DFT results

N-doped bcc Mo Σ75 (3 -4 0)/(2 -11 10) 52.2° asymmetric GB, lowest-energy configuration found, 2.69 solute atoms/nm² / LAK + Landauer transport (remark: the same calculation in r2SCAN missed its lab check on pure metals' clean boundaries) / ΔγGB (specific resistance change from the clean GB): 0.121 fΩ m² / resistance–area product (RA): 1.12 fΩ m² / ⟨R⟩ for electrons impinging from the (3 -4 0) grain: 56.4 % / ⟨R⟩ for electrons impinging from the (2 -11 10) grain: 55.7 % / ballistic Landauer conductance per unit area: 0.4999 ×10¹⁵ S/m²